DFT results

DFT-r2SCAN gives Ga4IrMg [No. 51] a lightness in the CIE L*a*b* color space of 81, an a* (CIELAB colour) of -2, a b* coordinate in CIELAB colour space of 0.00 and a chroma C* of 2.
DFT-r2SCAN gives ordered Ba0.5Ca0.5Cu5 [No. 47] a lightness in the CIE L*a*b* color space of 81, an a* (CIELAB colour) of 1, a b* coordinate in CIELAB colour space of 6 and a chroma C* of 6.
DFT-r2SCAN predicts that Zr4GaN2S [No. 187] has a lightness in the CIE L*a*b* color space of 78, an a* (CIELAB colour) of 0.00, a b* coordinate in CIELAB colour space of 2 and a chroma C* of 2.
DFT-r2SCAN gives Au3AgSc4 [No. 166] a lightness in the CIE L*a*b* color space of 64, an a* (CIELAB colour) of 15, a b* coordinate in CIELAB colour space of 4 and a chroma C* of 16.
DFT-r2SCAN gives AuCu3Sc2 [No. 99] a lightness in the CIE L*a*b* color space of 75, an a* (CIELAB colour) of -4, a b* coordinate in CIELAB colour space of -1 and a chroma C* of 4.
DFT-r2SCAN predicts that Ca2Zn2Si3 [Cmcm] has a lightness in the CIE L*a*b* color space of 74, an a* (CIELAB colour) of 2, a b* coordinate in CIELAB colour space of -5 and a chroma C* of 6.
DFT-r2SCAN predicts that ZnCaSi [No. 62] has a lightness in the CIE L*a*b* color space of 78, an a* (CIELAB colour) of -3, a b* coordinate in CIELAB colour space of -3 and a chroma C* of 4.
DFT-r2SCAN predicts that Ga3Rh4Si [No. 139] has a lightness in the CIE L*a*b* color space of 75, an a* (CIELAB colour) of 1, a b* coordinate in CIELAB colour space of 2 and a chroma C* of 2.
DFT-r2SCAN gives SnGaMg14 [No. 38] a lightness in the CIE L*a*b* color space of 95, an a* (CIELAB colour) of 0.00, a b* coordinate in CIELAB colour space of 0.00 and a chroma C* of 0.00.
DFT-r2SCAN predicts that ordered ScGa0.5Al1.5 [No. 69] has a lightness in the CIE L*a*b* color space of 76, an a* (CIELAB colour) of 4, a b* coordinate in CIELAB colour space of -2 and a chroma C* of 4.
DFT-r2SCAN gives AuRh2Si [No. 123] a lightness in the CIE L*a*b* color space of 80, an a* (CIELAB colour) of -1, a b* coordinate in CIELAB colour space of 2 and a chroma C* of 3.
DFT-r2SCAN predicts that Ga4ZnPd3La2 [No. 115] has a lightness in the CIE L*a*b* color space of 81, an a* (CIELAB colour) of 2, a b* coordinate in CIELAB colour space of 9 and a chroma C* of 9.
DFT-r2SCAN gives Pd3BaAsP [No. 63] a lightness in the CIE L*a*b* color space of 71, an a* (CIELAB colour) of -2, a b* coordinate in CIELAB colour space of 6 and a chroma C* of 6.
DFT-r2SCAN predicts that Fe4MoZr [No. 216] has a lightness in the CIE L*a*b* color space of 82, an a* (CIELAB colour) of -1, a b* coordinate in CIELAB colour space of 2 and a chroma C* of 2.
DFT-r2SCAN gives Fe2IrPt [P4/mmm] a lightness in the CIE L*a*b* color space of 85, an a* (CIELAB colour) of -2, a b* coordinate in CIELAB colour space of -1 and a chroma C* of 3.
DFT-r2SCAN predicts that Al5Cu5Sr2 [No. 47] has a lightness in the CIE L*a*b* color space of 81, an a* (CIELAB colour) of 0.00, a b* coordinate in CIELAB colour space of 1 and a chroma C* of 1.
DFT-r2SCAN predicts that Ta8CN7 [Fm-3m] has a lightness in the CIE L*a*b* color space of 94, an a* (CIELAB colour) of 1, a b* coordinate in CIELAB colour space of 1 and a chroma C* of 2.
DFT-r2SCAN predicts that Hf5MnZn4 [P4/mmm] has a lightness in the CIE L*a*b* color space of 79, an a* (CIELAB colour) of -1, a b* coordinate in CIELAB colour space of 3 and a chroma C* of 3.
DFT-r2SCAN gives Ga2In2Zn [No. 166] a lightness in the CIE L*a*b* color space of 96, an a* (CIELAB colour) of 0.00, a b* coordinate in CIELAB colour space of 0.00 and a chroma C* of 0.00.
DFT-r2SCAN gives In2PtPd [No. 225] a lightness in the CIE L*a*b* color space of 71, an a* (CIELAB colour) of -1, a b* coordinate in CIELAB colour space of -1 and a chroma C* of 1.
DFT-r2SCAN gives V5Si3 (pentavanadium trisilicide) [No. 140] a lightness in the CIE L*a*b* color space of 78, an a* (CIELAB colour) of 0.00, a b* coordinate in CIELAB colour space of 3 and a chroma C* of 3.
DFT-r2SCAN gives PdLaBa2O6 [No. 225] a lightness in the CIE L*a*b* color space of 50, an a* (CIELAB colour) of 1, a b* coordinate in CIELAB colour space of -12 and a chroma C* of 12.
DFT-r2SCAN gives InTa2C [No. 194] a lightness in the CIE L*a*b* color space of 73, an a* (CIELAB colour) of 0.00, a b* coordinate in CIELAB colour space of -2 and a chroma C* of 2.
DFT-r2SCAN predicts that Rh4CaGe2 [No. 136] has a lightness in the CIE L*a*b* color space of 82, an a* (CIELAB colour) of -2, a b* coordinate in CIELAB colour space of 0.00 and a chroma C* of 2.